[GGA-PBEsol] MgFeRhPt(110) slab (space group F-43m), 8.6 Å thick: calculated band-gap energy = 0.00 eV
[GGA-PBEsol] ordered W₀.₅Mo₀.₅Ge₂(110) slab (space group P4/mmm), 11.7 Å thick: calculated band-gap energy = 0.00 eV
[HSEsol] SrGa₅ (space group P6/mmm): calculated band-gap energy = 0.00 eV
[HSE] ordered AlP₀.₂₅As₀.₂₅Sb₀.₅ (space group Amm2): calculated band-gap energy = 1.29 eV
[PBEsol+DMFT] Fe₂ZnAl(100) slab (space group I-4m2), 7.2 Å thick: calculated band-gap energy = 0.00 eV
[HSE] Cu₁₁Al(10-10) slab (space group P-62m), 7.6 Å thick: calculated band-gap energy = 0.00 eV
[HSE] V₂Ti₂O₇(010) slab (space group C2/m), 4.3 Å thick: calculated band-gap energy = 2.59 eV
[MGGAC] MgIrP (space group Pnma): calculated band-gap energy = 0.00 eV